compound & system & functional & remark & a$_{iso}$ (33S, atom with the most spin, q = +1) [MHz] \\
\hline
S-decorated O vacancy near the interface of amorphous HfO$_2$ on amorphous In$_2$O$_3$ & a-HfO$_2$ side of interface 1, d = 1.0 Å & HSE06 & one site in one model; this method missed its lab check & 85.2 \\